crystal; case; functional; remark; result
Cl-terminated Si(100)-(2×1) (one Cl per dimer atom); "etch step (*Si)2SiCl2 + HF(g) → (*Si)SiCl2F + *SiH (HF breaking the Si-Si back bond; once the site has reacted with 1 Cl2), 1.18 nm² cell"; r2SCAN+rVV10; "not checked against measurements; includes the strain of a crowded layer"; "E_ads = E(surface + reactant) − E(surface) − E(reactant) -0.20 eV; product energy minus the sum of the isolated reactant energies -1.88 eV; reaction energy ΔE at the best site identified (product minus isolated reactants) -2.07 eV"
hydroxylated α-cristobalite SiO2(101) with 4.9 single silanols per nm²; "etch step (*NH)2(*O)SiF + CH3F(g) → (*NH)(*O)SiF2 + *NH(CH3) (CH3F breaking the Si-N back bond; NH in place of two of the site's O neighbours), 1.63 nm² cell"; ωB97M-V//r2SCAN+rVV10; not checked against measurements; "E_ads of the reactant prior to reaction (more negative = stronger binding) -0.48 eV; reaction energy with the separated reactants as the zero of energy 0.10 eV; ΔE (separated reactants → product, best site) -0.52 eV"